compound	symmetry	system	method	surface energy per unit area [J m⁻²]
Al2 Co1 Ir1(1 1 0) slab	P4/mmm	4.1 Å film	SevenNet-0 (machine-learned potential)	2.04
CsRbAuCl	R3m	(11-20) surface, 12.0 Å film	PET-OMAD-S (machine-learned potential)	0.18
Mg1 Rh1 Si2(0 1 0) slab	Cmcm	4.5 Å film	DFT-r2SCAN	1.34
Pd1 Rh2 Ru1(11-20) slab	R-3m	4.0 Å film	r2SCAN+SOC	2.47
Au4Si	C2221	(001) surface, 11.7 Å film	DFT-PBEsol	0.92
Cr1 Ta5(1 1 0) slab	C2/m	9.1 Å film	DFT-r2SCAN	2.87
Cl2 Cs1 Cu2 I1(1 0 0) slab	P21/m	7.1 Å film	DFT-HSE06	0.11
L11 AuCu(10-10) slab	-	12.2 Å film	DFT-r2SCAN	1.17